* α-PbO2-type TiO2 with 2 Sc and 1 Mo both substituting for Ti per 16 formula units, most stable of the configurations tested, unstressed: r2SCAN+rVV10 (remark: this method missed its lab check; the rutile cell can't hold a distortion that may lower it; these methods wrongly put other TiO2 phases below rutile; the α-PbO2-type cell's phonons weren't tested) energy relative to rutile -39.8 meV per formula unit
* anatase TiO2 co-doped with 1 Dy and 1 Ta on Ti sites per 16 formula units, most stable of the configurations tested, unstressed: r2SCAN+rVV10 (remark: this method missed its lab check; the rutile cell can't hold a distortion that may lower it; these methods wrongly put other TiO2 phases below rutile) energy relative to rutile 8.8 meV per formula unit
* α-PbO2-type TiO2 supercell (16 formula units) containing 2 In on the Ti sublattice and 1 oxygen vacancy, most stable of the configurations tested, unstressed: PBEsol (remark: the same calculation in r2SCAN+rVV10 missed its lab check; the rutile cell can't hold a distortion that may lower it; these methods wrongly put other TiO2 phases below rutile; the α-PbO2-type cell's phonons weren't tested) energy relative to rutile 0.9 meV per formula unit
* α-PbO2-type TiO2 with 2 Ga for Ti and 1 W for Ti in 16 formula units, lowest arrangement found, stress-free: LDA (remark: the same calculation in r2SCAN+rVV10 missed its lab check; these methods wrongly put other TiO2 phases below rutile; the α-PbO2-type cell's phonons weren't tested) energy relative to rutile -17.9 meV per formula unit
* anatase TiO2 co-doped with 1 Mg and 2 Sb on Ti sites per 16 formula units, most stable of the configurations tested, unstressed: HSE06 on r2SCAN+rVV10 geometries (remark: the same calculation in r2SCAN+rVV10 missed its lab check; the rutile cell can't hold a distortion that may lower it; these methods wrongly put other TiO2 phases below rutile) energy relative to rutile -37.4 meV per formula unit
* α-PbO2-type TiO2 co-doped with 1 V on Ti sites and 1 N on O sites in 16 formula units, most stable of the configurations tested, unstressed: PBEsol (remark: the same calculation in r2SCAN+rVV10 missed its lab check; these methods wrongly put other TiO2 phases below rutile; the α-PbO2-type cell's phonons weren't tested) energy relative to rutile -17.0 meV per formula unit